First-principles data

| Compound | Space group | System | Functional | net magnetization [μB/atom] |
|---|---|---|---|---|
| Mn1 Mo1 Ta2 | P4/mmm | (110) face, 4.4 Å slab | HSEsol | 0.75 |